When ScSiSe3 (R-3) (for T = 600 K) is calculated with r²SCAN+rVV10, the lattice thermal conductivity is 3.8 W m⁻¹ K⁻¹, the k_L (no isotope scattering) is 3.8 W m⁻¹ K⁻¹, the polycrystalline lattice thermal conductivity (100 nm grain size) is 2.6 W m⁻¹ K⁻¹, the phonon thermal diffusivity is 2.3 mm²/s, the C_V/V is 1.66 MJ/(m³ K) and the specific-heat-weighted anharmonic phonon linewidth in percent of frequency is 2.3.